Simulation summary

Calculations on the (110) face of monoclinic SrCu3Ge2 (C2/m) (thickness t = 11.6 Å) with vdW-DF3-opt2 yield a vacuum work function of 3.67 eV. Calculations on the (100) face of tetragonal Nb2Si (I4/mcm) (thickness t = 9.2 Å) with r2SCAN+SOC yield a vacuum work function of 3.50 eV. Calculations on the (100) face of tetragonal Ti2PdNi2 (P4/mbm) (thickness t = 13.5 Å) with GGA-PBEsol yield a vacuum work function of 4.01 eV. With r²SCAN, we obtain for a (010)-oriented slab of Sc6Au5Ag (approx. thickness: 7 Å, orientation: {110} (parent cubic basis), substitution: Li for outermost Au) a vacuum work function of 3.53 eV. With GGA-PBEsol, we obtain for a (010) film of AgF2 (about 11 Å thick, with Br for the outermost F) a vacuum work function of 6.21 eV. Calculations on a (001) film of WCr2 (about 13 Å thick, with Mo for the outermost Cr) with r²SCAN yield a vacuum work function of 4.08 eV. With HSE, we obtain for the (11-20) face of trigonal PdNi3In6 (P3m1) (thickness t = 6.6 Å) a vacuum work function of 4.35 eV. Calculations on a (010)-oriented slab of NiCu2Al2 (t_film ≈ 7 Å, surface ∥ parent {001}_tet, In replacing the outermost Al) with r²SCAN yield a vacuum work function of 4.45 eV. Calculations on the (100) face of tetragonal PtGaSi (P4/nmm) (thickness t = 10.3 Å) with GGA-PBEsol yield a vacuum work function of 4.71 eV. With HSE12s, we obtain for the (100) surface of TaWMo2 (Immm) (11.1 Å film) a vacuum work function of 4.02 eV. Calculations on a (100)-oriented slab of Ta4Cr (approx. thickness: 7 Å, orientation: {210} (parent cubic basis), substitution: Nb for outermost Ta) with SCAN+rVV10 yield a vacuum work function of 3.96 eV. Calculations on the (110) face of tetragonal Pt2Cu3 (P42/m) (thickness t = 8.2 Å) with GGA-PBEsol yield a vacuum work function of 4.92 eV. With GGA-PBEsol, we obtain for a (010)-oriented slab of Ta3Mo2Rh (film thickness ~13 Å, {110}-oriented with respect to the parent cubic axes) a vacuum work function of 4.84 eV. With r²SCAN, we obtain for the (100) face of tetragonal Sc4AsSe3 (I4/mmm) (thickness t = 5.4 Å) a vacuum work function of 3.33 eV. With r²SCAN, we obtain for the (110) face of CsCl-type ScZn (thickness t = 7.0 Å) a vacuum work function of 4.01 eV. Calculations on the (100) surface of CsCuF3 (P4/mbm) (12.9 Å film) with GGA-PBEsol (remark: doubtful) yield a vacuum work function of 5.73 eV. Calculations on the (001) face of monoclinic In5As3Sb2 (C2/m) (thickness t = 13.1 Å) with SCAN+rVV10 yield a vacuum work function of 4.52 eV. With HSE, we obtain for the (11-20) face of trigonal Pd2In3 (P-3m1) (thickness t = 4.5 Å) a vacuum work function of 4.36 eV. Calculations on the (010) surface of Sr3Mg2Au3Sn (Amm2) (20.2 Å film) with r²SCAN yield a vacuum work function of 2.81 eV. With r²SCAN, we obtain for the (010) surface of Ti4MoBi (C2/m) (3.4 Å film) a vacuum work function of 3.59 eV. With HSE12s, we obtain for the (111) surface of Rh3Ga (Pm-3m) (13.1 Å film) a vacuum work function of 4.89 eV. Calculations on the (001) face of orthorhombic SrIrIn2Ga2 (Pmma) (thickness t = 21.8 Å) with BEEF-vdW yield a vacuum work function of 3.28 eV. With r²SCAN, we obtain for the (100) face of tetragonal Th2NSbO (I-4m2) (thickness t = 8.0 Å) a vacuum work function of 2.92 eV. Calculations on the (100) face of tetragonal Pu2Pd2In (P4/mbm) (thickness t = 3.7 Å) with GGA-PBEsol (remark: not the ground state) yield a vacuum work function of 3.05 eV.